Computed values

When Sb on Ge's site next to a vacancy of Ge in diamond-cubic Ge in Fd-3m (at the measured lattice, charge 0, spin 1/2, about Cs symmetry, nucleus: Ge with 4 Ge at 2.45 to 2.49 Å, 5.98 Å from the atom with the most spin, mean of 2 alike) is calculated with HSE06 (remark: the isotropic part lacks core polarization), the isotropic ⁷³Ge hyperfine coupling a is -13.4 MHz and the axial ⁷³Ge hyperfine coupling b (A∥ = a + 2b) is -1.02 MHz.